Calculated properties

## MnCo2Pd (space group P4mm), at 6 GPa
PBEsol results
total magnetic moment per atom: 1.79 μ_B/atom

## rhombohedral Cs5CuSb2 (space group R-3m)
LDA results
remark: doubtful: it includes the strain energy of another functional's geometry
E_form: -0.38 eV/atom